DFT results

At the r²SCAN level, monoclinic Y₈O₁₂F₂ in Cm shows a percentage area of the main crystallographic form in the equilibrium habit of 62 %.
At the r²SCAN level, monoclinic Zr₃Sc₂GeS₁₀ in C2/m shows a percentage area of the main crystallographic form in the equilibrium habit of 78 %, a flatness of the Wulff polyhedron of 7.32, an elongation of the equilibrium morphology of 1.02 and a formation energy at a particle size of 5 nm of -1.638 eV/atom.
According to r²SCAN, monoclinic Ge₅O₈ in P2₁/c has a percentage area of the main crystallographic form in the equilibrium habit of 83 %, a flatness of the Wulff polyhedron of 7.77 and an elongation of the equilibrium morphology of 1.31.
According to r²SCAN, monoclinic Ta₂GaTe₂ in C2/m has a percentage area of the main crystallographic form in the equilibrium habit of 49 %, a flatness of the Wulff polyhedron of 1.61, an elongation of the equilibrium morphology of 9.9 and a formation energy at a particle size of 5 nm of -0.292 eV/atom.
At the r²SCAN+rVV10 level, orthorhombic Zr₄Hf₄RbCsN₁₀ in Pmc2₁ (remark: with most of the surface rearranged) shows a percentage area of the main crystallographic form in the equilibrium habit of 76 % and an average surface energy γ_avg of the Wulff particle of 0.74 J/m^2.
According to r²SCAN, monoclinic Hf₁₀InLa₆Se₆S₂₀ in C2/m has a percentage area of the main crystallographic form in the equilibrium habit of 86 %, a flatness of the Wulff polyhedron of 10.20 and an elongation of the equilibrium morphology of 1.18.
According to r²SCAN, trigonal Bi₁₈Zr₂₇CsN₁₈ in P3m1 has a percentage area of the main crystallographic form in the equilibrium habit of 78 %, a flatness of the Wulff polyhedron of 7.49, an elongation of the equilibrium morphology of 1 and a formation energy at a particle size of 5 nm of -1.122 eV/atom.
According to r²SCAN+D4, trigonal GeI₂ in P3̄m1 has a percentage area of the main crystallographic form in the equilibrium habit of 43 %, a flatness of the Wulff polyhedron of 2.04 and an elongation of the equilibrium morphology of 1.
At the r²SCAN level, Fe3CoGa in Cm (remark: 45% if the elements aren't told apart) shows a percentage area of the main crystallographic form in the equilibrium habit of 16 %.
At the r²SCAN+rVV10 level, monoclinic WCuRbCs₂SeS₄ in P2₁/m (face: (2 0 1)) shows a percentage area of the main crystallographic form in the equilibrium habit of 22 %, a flatness of the Wulff polyhedron of 1.2, a sphericity Ψ of the equilibrium particle shape of 0.91, a formation energy at a particle size of 5 nm of -0.989 eV/atom and an area fraction of {201} facets in the Wulff shape of 0.0 %.
According to r²SCAN, orthorhombic PbCoFe₂ in Cmcm (remark: 63% if the elements aren't told apart) has a percentage area of the main crystallographic form in the equilibrium habit of 43 %.
At the r²SCAN+rVV10 level, rhombohedral In₄Ni₃Cs in R3̄m shows a percentage area of the main crystallographic form in the equilibrium habit of 81 %, a flatness of the Wulff polyhedron of 8.23 and an elongation of the equilibrium morphology of 1.